Simulation summary

BaV₃O₈ (P-1, #2), 600 K | r2SCAN+U | lattice thermal conductivity along the a axis: 1.9 W/mK | LTC along the b-axis: 1.8 W/mK | LTC along the c-axis: 1.2 W/mK
MnCu₇ (Fm-3m, #225) | PBEsol | electron-phonon resistivity at 300 K: 8.5 μΩ cm